formula	symmetry	system	theory	remark	substitution energy [eV]
BaAu3Si	I4mm	Pt substituting for Au (9-fold site), 1 in 15	DFT (r2SCAN)	-	-0.28
LiCu2SbSe4	I-42m	Pb_Sb center, 1 of 4 replaced	BLYP	doubtful: it includes the strain energy of another functional's geometry	-0.20
A15 V3Pd	Pm-3n	Ti substituting for V, 1 in 24	r2SCAN+SOC	doubtful: it includes the strain energy of another functional's geometry	-0.39
In3Al3PAs5	Pm	Mg_Al center (next to 3 As and 1 P), 1 of 6 replaced	DFT-PBEsol	-	0.48
Hf2CSn	R-3m	vanadium replacing Hf, 1 of 14 replaced	MACE-MPA-0 (machine-learned potential)	-	1.09
SbAsS3	Pnma	Bi substituting for Sb, 1 in 8	HSE06+D3(BJ)	doubtful: it includes the strain energy of another functional's geometry	-0.34
Sr2Ag4GaSn3	C222	Na_Sr center, 1 of 6 replaced	r2SCAN+SOC	doubtful: it includes the strain energy of another functional's geometry	1.78
Li7TaO6	R3	Pt_Li center (site 1 of 3), 1 of 28 replaced	DFT-PBEsol	-	6.25